crystal & space group & case & theory & remark & result \\
\hline
ZrAl$_2$Si & I4/mmm & - & DFT (LDA) & - & electronic density of states near the Fermi level (within about 0.2 eV) 0.433 states/eV per atom; average Fermi velocity 5.057 10⁵ m/s \\
LaAuAs & P3m1 & (11$\bar{2}$0) surface, film 4.4 angstroms in thickness & HISS & doubtful & electronic density of states near the Fermi level (within about 0.2 eV) 0.556 states/eV per atom \\
ordered InP$_{0.2}$As$_{0.8}$ & I4/mmm & (001) surface, film 14.0 angstroms in thickness & DFT-r2SCAN & - & electronic density of states near the Fermi level (within about 0.2 eV) 0.518 states/eV per atom \\
Ni$_3$Cu$_2$ & R$\bar{3}$m & (10$\bar{1}$1) surface, film 6.4 angstroms in thickness & DFT-r2SCAN & - & electronic density of states near the Fermi level (within about 0.2 eV) 0.773 states/eV per atom; spin polarization around the Fermi energy -60.67 %; highest spin moment of any atom 0.921 μ_B \\
CaCu$_2$P$_2$ & P4/nmm & - & DFT-r2SCAN & - & electronic density of states near the Fermi level (within about 0.2 eV) 0.305 states/eV per atom \\
La$_2$Pt$_6$Zn & P$\bar{3}$m1 & - & vdW-DF-cx & - & electronic density of states near the Fermi level (within about 0.2 eV) 0.350 states/eV per atom \\
Ba4Au3 & - & (10-11) film, about 9 Å thick, with Ca for the outermost Ba & DFT-r2SCAN & - & electronic density of states near the Fermi level (within about 0.2 eV) 0.938 states/eV per atom \\
Sc$_2$HfGa & P4/mmm & (110) surface, film 4.5 angstroms in thickness & DFT-PBEsol & - & electronic density of states near the Fermi level (within about 0.2 eV) 0.940 states/eV per atom \\
MgRuRhSi & F$\bar{4}$3m & (110) surface, film 8.4 angstroms in thickness & DFT-PBEsol & doubtful & electronic density of states near the Fermi level (within about 0.2 eV) 0.628 states/eV per atom \\
TaNbCrRu & P4mm & (110) surface, 4.4 Å film & PBEsol+SOC & - & electronic density of states near the Fermi level (within about 0.2 eV) 1.216 states/eV per atom; highest spin moment of any atom 1.442 μ_B; largest magnitude of the atomic orbital moment μ$_L$ 0.036 μ_B \\
SrZn$_2$InGa & Imm2 & - & MS-PBEl & - & electronic density of states near the Fermi level (within about 0.2 eV) 0.338 states/eV per atom \\
NbWMo$_2$ & Immm & (100) surface, film 11.1 angstroms in thickness & DFT-r2SCAN & - & electronic density of states near the Fermi level (within about 0.2 eV) 0.812 states/eV per atom \\
Co$_2$PtNi$_3$Al$_6$ & - & slab cut parallel to the (100) plane, film thickness ca. 12 Å, Miller indices {102} in the underlying tetragonal lattice, Cu substitution at the outermost Co positions & DFT-PBEsol & - & electronic density of states near the Fermi level (within about 0.2 eV) 0.424 states/eV per atom; spin polarization around the Fermi energy 0.80 %; highest spin moment of any atom 0.323 μ_B \\
Ni$_2$AuZn & - & slab cut parallel to the (100) plane, film thickness ~8 Å, plane indexed on the ordered lattice, Cu replacing the outermost Au atoms & DFT-r2SCAN & doubtful: the cells may be in different spin or electronic states, so their differences needn't come from the stated change & electronic density of states near the Fermi level (within about 0.2 eV) 0.744 states/eV per atom \\
WAl & - & slab cut parallel to the (001) plane, ~12 Å slab cut parallel to {100} of the cubic parent structure, with Pt occupying the outermost Al sites & DFT-HSE06 & - & electronic density of states near the Fermi level (within about 0.2 eV) 0.540 states/eV per atom \\
La$_4$RuIr & Cmmm & (010) surface, film 14.2 angstroms in thickness & DFT-r2SCAN & - & electronic density of states near the Fermi level (within about 0.2 eV) 0.716 states/eV per atom \\